First-principles data

[r²SCAN] Ru5Ta2B2P in P4/mbm: size of the B NMR quadrupolar coupling CQ = 0.189 MHz, position of the highest-frequency peak in the boron NQR spectrum = 0.095 MHz, electric field gradient Vzz at P = 2.92 ×10²¹ V/m², EFG asymmetry parameter η at the P site = 0.00